r2SCAN+rVV10 shifted to the HSE06 gap predicts that CrSCl (space group #160) has a refractive index at long wavelengths of 2.37, an electronic permittivity of 5.62, a refractive index at 589 nm of 2.51, a birefringence at long wavelengths of 0.281, a birefringence at 589 nm of 0.343 and a Abbe number of 12.

r2SCAN predicts that LaNi2 (space group #141) has an absorption of a small sphere in water (400 to 700 nm) of 12 μm²/μm³ and an absorption of a small sphere in water (700 to 1350 nm) of 4.2 μm²/μm³.